Calculated properties

a parallel bilayer of WS2 in AbA BcB stacking, at +4% biaxial strain, sites lettered from the bottom, anions in capitals; HSE06 on r2SCAN+rVV10 geometries (remark: not checked against measurements); splitting of the top two valence bands at K: 65 meV; mean electrostatic potential at the upper layer's atoms minus the lower's: -59.1 mV